DFT results

Compound & Space group & Method & Result \\
\hline
hexagonal NaGaS$_2$ & No. 187 & PBE+D3(BJ) & density ρ 2.719 g cm⁻³; mean nearest-neighbour distance 2.466 angstrom; unit cell dimension a 3.654 angstrom; c-axis lattice parameter 16.56 angstrom; average distance from the Na site to its 4 nearest neighbors 2.791 angstrom \\
trigonal ScGaN$_2$ & No. 156 & GW (G₀W₀@PBE) & calculated direct gap E$_g$,dir 2.855 eV \\